First-principles data

PBE0 run on Al2As3B2P [No. 6] (remark: doubtful: it includes the strain energy of another functional's geometry) finished: energy relative to the composition-weighted average of AlBP2 and AlBAs2 in their Pmn21 forms = 31.65 meV per atom